First-principles data

tungsten silicide (WSi2) in I4/mmm, self-supporting film (orientation (110), thickness 4.09 nm), number of atomic layers: 18, T: 300 K, transport axis: [1-1-1] by DFT (r2SCAN) (remark: not checked against measurements) → Sharvin conductance per unit width with E_F shifted by -0.2 eV 11.9 G₀/nm, Sharvin conductance per unit width with E_F shifted by -0.1 eV 10.2 G₀/nm, Sharvin conductance per unit width with E_F shifted by +0.1 eV 11.6 G₀/nm, Sharvin conductance per unit width with E_F shifted by +0.2 eV 11.0 G₀/nm
α-cristobalite SiO2(101) with 4.9 single silanols per nm², reaction O-Al(iBu)2* + NH3 → O-Al(iBu)(NH2)* + isobutane (co-reactant's ligand exchange; following O-H* + Al(iBu)3 → O-Al(iBu)2* + isobutane; the grafted Al is bonded to one O and one OH of the surface), 1.63 nm² cell by RPBE//r2SCAN+rVV10 (remark: not checked against measurements; includes a rearrangement of the surface) → reactant adsorption energy (negative if bound) -0.72 eV
H migration toward the Si-terminated (021) face of ZrSi2 from below, axes c < a < b, the most weakly bound atom of an adsorbed layer of 9.8 H atoms/nm² (6 per cell), with the others left on the surface, from its most stable site up to 2.58 Å deep to that on the surface by BEEF-vdW on rescaled rev-vdW-DF2 geometries (remark: not checked against measurements) → overall ΔE‡ (no ZPE correction) 0.21 eV
non-crystalline In–Ga–Zn oxide with [In]:[Ga]:[Zn] = 2:3:1, In atom (bonded to 6 O; 3.87 Å from the defect) at interstitial H (charge -1; as H on metal; nearest metals Ga at 1.6 Å, In at 2.0 Å, Zn at 3.0 Å, Ga at 3.1 Å and In at 3.5 Å) by DFT (r2SCAN) (remark: not checked against measurements; a learned potential made the glass; usually not the lowest form at this charge; includes a lasting rearrangement of the glass; without the cell's charged background, about 0.2 eV higher per unit of positive charge; with the core hole its sign may differ) → initial-state In 1s core-level binding energy shift relative to the In average in the defect-free film -0.14 eV, initial-state In 1s core-level binding energy shift relative to the same atom in the defect-free structure -0.03 eV
an O vacancy near the interface of amorphous SiO2 on β-Ga2O3(-201), 2.9 Å into the β-Ga2O3 from interface 1, total charge +2, reaction: H in the O vacancy + H on a nearby anion → the vacancy + H2 by HISS (remark: one path at one site in one model; not checked against measurements) → E_TS − E_IS 0.66 eV, back-reaction barrier, E_b,rev 0.46 eV, total-energy change from initial to final state 0.21 eV
gas-phase dissociative ionization e⁻ + S(NEtMe)2 → S(NEtMe) + NEtMe⁺ (rearranged) + 2 e⁻ by ωB97M-V//ωB97X-D3(BJ) (remark: not checked against measurements) → thermochemical onset at 0 K 7.22 eV
the gas-phase protolysis Ti(CH3)(NH2)Cp2 + NH3 → Ti(NH2)2Cp2 + CH4 by r2SCAN-D4//ωB97X-D3(BJ) (remark: the same calculation in ωB97M-V missed its lab check on transition metals' reaction enthalpies) → ΔH_rxn at 298 K -64.9 kJ mol⁻¹
gas-phase decomplexation of pyridine from Mo(CO)4(py), py: pyridine by B2GP-PLYP-D3(BJ)//ωB97X-D3(BJ) (remark: not checked against measurements) → ΔE_diss(0 K) 1.63 eV
reaction Ni(CH2CHCH2)(Cp)* → Ni(CH2CHCH2)* + (Cp)* on Al-terminated NiAl(100) by RPBE//rev-vdW-DF2 → reaction barrier measured from the adsorbed reactant 0.02 eV, transition-state level on the energy profile, with the gas-phase reactant as zero -1.89 eV
adsorbed HCOO on Ru(0001) with preadsorbed PF3 at 2.9 per nm², surface cell area 1.02 nm² by r2SCAN+rVV10//rev-vdW-DF2 (remark: the same calculation in rev-vdW-DF2 missed its lab check on clean surfaces) → ΔE_f (vs. H2O(g), CH4(g), H2(g)) 0.66 eV, coverage-induced change in adsorption energy from the clean surface (positive if weaker) -0.07 eV
non-crystalline In–Ga–Zn oxide with [In]:[Ga]:[Zn] = 1:1:4, Zn atom (bonded to 5 O at 1.98 to 2.16 Å), quenched sample no. 5, free of defects by HSE06 on r2SCAN geometries (remark: such values missed their lab check; a learned potential made the glass) → electric quadrupole interaction constant C_Q(⁶⁷Zn) -12.3 MHz
gaseous GaF3(NCMe), name: (acetonitrile)trifluorogallium by binary-encounter-Bethe (BEB) theory on Hartree-Fock orbitals with an ωB97M-V threshold (remark: this method missed its lab check; its ionization threshold is unsure) → maximum total electron-impact ionization cross section 10.9 Å²